Calculated properties

formula  space group  functional  remark  E_form [eV per atom]
BaMo3Se3  P63/m  HSE06 hybrid DFT  doubtful: it includes the strain energy of another functional's geometry  -0.95